{"compound": "BaSrF2Cl2", "space_group": "Imma", "system": "(110) surface, 4.3 Å film", "method": "revTPSS", "remark": "doubtful: it includes the strain energy of another functional's geometry", "surface energy per unit area [J/m2]": 0.26}